HSE06 run on AlB2-type MnB2 in P6/mmm, +2.25% shear strain between [1-100] and [0001] finished: density of states within about 0.4 eV of the Fermi energy = 0.070 states/eV per atom
LDA run on Sc3Ir2Ag3 in P-62m finished: density of states within about 0.2 eV of the Fermi energy = 0.467 states/eV per atom
TASK run on V2Se3SH2 in R3m finished: electron band mass = 0.93 m_e
r²SCAN+D3(BJ) run on YSe₅ in Cmcm finished: density = 4.887 g/cm³, mean nearest-neighbor separation = 2.621 Å, cell parameter a = 3.939 Å, b lattice parameter = 15.10 Å, lattice constant c = 11.06 Å, mean Y-site bond distance (CN = 8) = 2.902 Å
LDA (VWN) run on AuSn in P21/m finished: calculated band gap = 0.00 eV; vs experimental value: AuSn (B8_1, P63/mmc): band gap = 0 eV (a metal, no gap)
LDA run on YGe2 in P6/mmm (remark: doubtful: it includes the strain energy of another functional's geometry) finished: formation energy from the elements = -0.57 eV per atom
PBEsol run on YFeSn in P4/nmm, cell parameters taken from YFeGe finished: mean nearest-neighbor separation = 2.606 Å, mean Sn-site bond distance (CN = 4) = 2.489 Å
PET-OMat-S (machine-learned potential) run on TaNbO₅ in Pm, +2.4% biaxial strain parallel to (001) finished: E_strain = 21.39 meV atom⁻¹, ⟨σ_∥⟩ (tension positive) = 9.818 GPa
mBEEF run on CuCNS in P63mc, -3% uniaxial strain along [11-20] (remark: doubtful) finished: electron band mass = 0.87 m_e
SevenNet-0 (machine-learned potential) run on PdCo3Ni3 in R3m finished: formation energy from the elements = 0.08 eV per atom
PET-OMat-S (machine-learned potential) run on Zr₃Si₃N₈ in R3 finished: incompressibility = 150 GPa
vdW-DF3-opt1 run on ZnSi₅ in Cmmm (remark: doubtful: it includes the strain energy of another functional's geometry) finished: formation energy from the elements = 0.49 eV per atom
PET-OMat-S (machine-learned potential) run on Nb₃WS₆ in R3 finished: volume per atom = 18.0 Å^3/atom
LDA run on CsVI₆ in F4̄3m finished: magnetization M = 0.07 μB per atom
r²SCAN+rVV10 run on ordered TaTe₀.₂₅S₁.₇₅ in R3m finished: volume per atom = 21.1 Å^3/atom
optB88-vdW run on V₂ReS₄Se₂ in P3m1 finished: density of states within about 0.2 eV of the Fermi energy = 0.741 states/eV per atom, spin polarization near the Fermi level = -30.18 %, largest single-site spin moment (m_max) = 0.781 Bohr magnetons